We ran Stillinger-Weber (force field) on Zn2SSe [P-4m2] and found that its average volume per atom is 21 Å3/atom. We ran DFT-LDA on ScPdSn [F-43m] and found that its average volume per atom is 20 Å3/atom.